Calculated properties

Formula, Method, Specific resistance [fΩ m²]
(11-22) boundary between two Ru grains, "LDA (CP2K, unrelaxed, basis: double-ζ polarised, grid ry: 600, mesh ang: 30, reach ang: 12, transmission mesh ang: 130)", 0.401